First-principles data

At the HSE level, the Mg_{Ga}–F_{i} center in wurtzite GaN [P63mc] (charge -1, spin 1/2, about Cs symmetry, nucleus: Ga with 4 N at 1.94 to 1.95 Å, 4.15 Å from the atom with the most spin, mean of 2 alike) (remark: the isotropic part lacks core polarization) shows a gallium-69 contact hyperfine constant of -3.10 MHz and a ⁶⁹Ga anisotropic hyperfine parameter b (A∥ = a + 2b) of 1.61 MHz.